DFT results

Crystal, Space group, Functional, Result
MnTa2O6, P42/mnm, Boltzmann equation in r2SCAN+U, off-diagonal share of the phonon thermal conductivity at room temperature in an r2SCAN+U BTE calculation 10.00 %; mean phonon Γ/ω at room temperature (r2SCAN+U BTE) 3.10 %
Cu3O2(BO3), P2_1/c, Boltzmann equation in r2SCAN+U, off-diagonal share of the phonon thermal conductivity at room temperature in an r2SCAN+U BTE calculation 12.18 %; mean fractional phonon linewidth ⟨Γ/ω⟩ at room temperature from r²SCAN+U 1.6 %
Cr3(PO4)2, P21/c, Boltzmann equation in r2SCAN+U, off-diagonal share of the phonon thermal conductivity at room temperature in an r2SCAN+U BTE calculation 6.27 %; mean fractional phonon linewidth ⟨Γ/ω⟩ at room temperature from r²SCAN+U 1.5 %
Hg2NiTeO6, R-3, Boltzmann equation in r2SCAN+U, off-diagonal share of the phonon thermal conductivity at room temperature in an r2SCAN+U BTE calculation 7.81 %; mean phonon Γ/ω at room temperature (r2SCAN+U BTE) 3.07 %
Li4NiSi2O7, Cc, Boltzmann equation in r2SCAN+U, off-diagonal share of the phonon thermal conductivity at room temperature in an r2SCAN+U BTE calculation 12.43 %; mean fractional phonon linewidth ⟨Γ/ω⟩ at room temperature from r²SCAN+U 1.7 %
LiAl(CO3)2, R-3, Boltzmann equation in r2SCAN+U, "off-diagonal share of the phonon thermal conductivity at room temperature in an r2SCAN+U BTE calculation 3.70 %; ratio of κph along the most conductive direction to that along the least conductive (300 K, Boltzmann equation, r²SCAN+U) 3.04; minimum over directions of the lattice thermal conductivity κl at room temperature from Boltzmann transport using r2SCAN with a Hubbard U correction 4.69 W/(m·K); mean phonon Γ/ω at room temperature (r2SCAN+U BTE) 2.36 %; directionally averaged κL at room temperature (BTE, r2SCAN+U) 11.08 W/(m·K); orientationally averaged lattice contribution to the thermal conductivity for a crystallite size of 20 nm at room temperature (DFT+U, r2SCAN functional) 5.71 W/(m·K)"
BaCuO2(O2), P-1, Boltzmann equation in r2SCAN+U, off-diagonal share of the phonon thermal conductivity at room temperature in an r2SCAN+U BTE calculation 7.86 %; mean fractional phonon linewidth ⟨Γ/ω⟩ at room temperature from r²SCAN+U 3.9 %
α-Cu3V2O8, P-1, Boltzmann equation in r2SCAN+U, off-diagonal share of the phonon thermal conductivity at room temperature in an r2SCAN+U BTE calculation 15.01 %; mean fractional phonon linewidth ⟨Γ/ω⟩ at room temperature from r²SCAN+U 3.9 %
double perovskite Ba2MnMoO6, Fm-3m, Boltzmann equation in r2SCAN+U, off-diagonal share of the phonon thermal conductivity at room temperature in an r2SCAN+U BTE calculation 9.84 %; mean phonon Γ/ω at room temperature (r2SCAN+U BTE) 2.89 %
Hg2Mn3O8, C2/m, Boltzmann equation in r2SCAN+U, off-diagonal share of the phonon thermal conductivity at room temperature in an r2SCAN+U BTE calculation 6.00 %; mean phonon Γ/ω at room temperature (r2SCAN+U BTE) 1.50 %
Mn2SiO4, Pnma, Boltzmann equation in r2SCAN+U, off-diagonal share of the phonon thermal conductivity at room temperature in an r2SCAN+U BTE calculation 12.29 %; mean fractional phonon linewidth ⟨Γ/ω⟩ at room temperature from r²SCAN+U 3.0 %
Na3MoO4, Pmn2_1, Boltzmann equation in r2SCAN+U, off-diagonal share of the phonon thermal conductivity at room temperature in an r2SCAN+U BTE calculation 12.96 %; mean fractional phonon linewidth ⟨Γ/ω⟩ at room temperature from r²SCAN+U 3.3 %
Y3VO6, R-3, Boltzmann equation in r2SCAN+U, off-diagonal share of the phonon thermal conductivity at room temperature in an r2SCAN+U BTE calculation 13.78 %; mean fractional phonon linewidth ⟨Γ/ω⟩ at room temperature from r²SCAN+U 2.8 %
NaMnSi2O6, C2/c, Boltzmann equation in r2SCAN+U, off-diagonal share of the phonon thermal conductivity at room temperature in an r2SCAN+U BTE calculation 7.21 %; mean phonon Γ/ω at room temperature (r2SCAN+U BTE) 1.51 %
copper germanate, R-3, Boltzmann equation in r2SCAN+U, off-diagonal share of the phonon thermal conductivity at room temperature in an r2SCAN+U BTE calculation 13.00 %; mean phonon Γ/ω at room temperature (r2SCAN+U BTE) 1.70 %
MgMnCl4, R-3m, Boltzmann equation in r2SCAN+U+rVV10, off-diagonal share of the phonon thermal conductivity at room temperature in an r2SCAN+U BTE calculation 3.60 %; mean phonon Γ/ω at room temperature (r2SCAN+U BTE) 2.75 %